DFT results

TlCu4S3 [P4/mmm]; r2SCAN, for the best-conducting or the mean polarisation; lowest plasmon resonance energy (max-conductivity or avg. polarization) 0.89 eV
Al2WCN2 [R3m]; r2SCAN, for the best-conducting or the mean polarisation (remark: above a zero of ε1 at 0.35 eV that is too damped to count); lowest plasmon resonance energy (max-conductivity or avg. polarization) 2.35 eV
ZnAl5 [P63/mmc]; r2SCAN, for the best-conducting or the mean polarisation; lowest plasmon resonance energy (max-conductivity or avg. polarization) 15.81 eV
Ta2CS2 [P-3m1]; r2SCAN, for the best-conducting or the mean polarisation (remark: above a zero of ε1 at 1.80 eV that is too damped to count); lowest plasmon resonance energy (max-conductivity or avg. polarization) 22.67 eV
Ba3Bi2O [Cmcm]; r2SCAN+rVV10, for the best-conducting or the mean polarisation; lowest plasmon resonance energy (max-conductivity or avg. polarization) 2.13 eV
Li2PtIn [P4/nmm]; r2SCAN, for the best-conducting or the mean polarisation; lowest plasmon resonance energy (max-conductivity or avg. polarization) 11.58 eV
Cu21OTe16 [Pm]; r2SCAN, for the best-conducting or the mean polarisation (remark: above a zero of ε1 at 2.02 eV that is too damped to count); lowest plasmon resonance energy (max-conductivity or avg. polarization) 15.66 eV
Sc2HfN3 [P-3m1]; r2SCAN, for the best-conducting or the mean polarisation; lowest plasmon resonance energy (max-conductivity or avg. polarization) 2.09 eV